Simulation summary

compound & symmetry & method & result \\
\hline
RuSnSe & P2$_{1}$/c & r²SCAN & Sn-site V$_{zz}$ 28.1 ×10²¹ V/m²; EFG asymmetry parameter η at the Sn site 0.36; Ru-site V$_{zz}$ 4.06 ×10²¹ V/m²; EFG asymmetry parameter η at the Ru site 0.49; absolute value of the nuclear quadrupole coupling constant of ruthenium 45.2 MHz; highest Ru NQR frequency 13.0 MHz \\
Al$_{2}$ZnMgSr & Imm2 & r²SCAN & number of 3d electrons per zinc atom in filled states 10; Zn 3d-band center vs. E$_{F}$ (occupied states) -7.36 eV; number of 3p electrons per aluminum atom in filled states 3.0; Al 3p-band center vs. E$_{F}$ (occupied states) -2.18 eV \\
La$_{2}$P$_{4}$O$_{13}$ & C2/c & r²SCAN & pressure coefficient of the band gap dE_g/dP 85.2 meV/GPa; calculated dE_g/d ln V -4.49 eV; calculated volume deformation potential of the minimum direct band gap -4.47 eV; hydrostatic bulk modulus 52.7 GPa \\
Rh$_{2}$Zr$_{7}$Hf$_{2}$ & C2/m & r²SCAN & average partial charge on hafnium by Bader partitioning 0.92 e; average partial charge on zirconium by Bader partitioning 0.32 e; average partial charge on rhodium by Bader partitioning -2.05 e \\
Au3GaSb & P21/m & r²SCAN & ρλ product along the least favorable axis 35.9 ×10⁻¹⁶ Ω m² \\
W$_{2}$V$_{4}$Ti & P1 & r²SCAN & mean atoms-in-molecules (AIM) basin volume for Ti 11.0 Å3; mean atoms-in-molecules (AIM) basin volume for V 12.1 Å3; mean atoms-in-molecules (AIM) basin volume for W 21.0 Å3 \\
UCr$_{2}$Cs$_{2}$Se$_{6}$ & C2/m & r2SCAN+rVV10 & number of 5p electrons per cesium atom in filled states 6.0; mean energy of the filled cesium 5p states measured from the valence band edge -9.42 eV; number of 3d electrons per chromium atom in filled states 4.7; mean energy of the filled chromium 3d states measured from the valence band edge -2.38 eV; number of 6d electrons per uranium atom in filled states 2.4; number of 5f electrons per uranium atom in filled states 2.9 \\
Al$_{4}$Pt$_{3}$Ni & R3 & r²SCAN & bare Drude plasma energy 2.65 eV; minimum unscreened ħω_p over polarizations 2.60 eV; lowest plasmon excitation energy 21.21 eV; absorptance averaged over the solar spectrum in the opaque limit 46 %; visible light transmittance of a 10 nm film 27 %; width of the hyperbolic region 0.00 eV \\